DFT results

LiScI4 (P2/m) / DFT-r2SCAN (remark: doubtful) / average electron effective mass 1.05 m_e
TiHfPtSe$_6$ (P312) / vdW-DF2 / average electron effective mass 1.37 m_e
MgCd$_2$ZnS$_4$ (Pm) / AM05+U+SOC / average electron effective mass 0.18 m_e
CsZnSbCl6 (P312) / DFT-r2SCAN / average electron effective mass 1.36 m_e
AgCuHfSe$_3$ (Cmcm) / optB88-vdW / average electron effective mass 0.24 m_e
Sc$_3$Br$_2$ClI$_6$ (Cm) / vdW-DF3-opt2 / average electron effective mass 3.08 m_e
MgInAlTe$_4$ (I$\bar{4}$) / DFT-HSE06 (remark: doubtful) / average electron effective mass 0.21 m_e
Mg$_2$Sc$_2$S$_2$Se$_3$ (P$\bar{3}$m1) / MGGAC / average electron effective mass 4.20 m_e
FeAs$_2$O (Pmc2$_1$) / r2SCAN+rVV10 / average electron effective mass 0.51 m_e
ZnIn2SSe3 (P1) / WC / average electron effective mass 0.12 m_e
ScInCdSe$_3$ (Cmcm) / TM / average electron effective mass 0.50 m_e
Li$_2$InGaS$_4$ (I$\bar{4}$) / optB88-vdW / average electron effective mass 0.33 m_e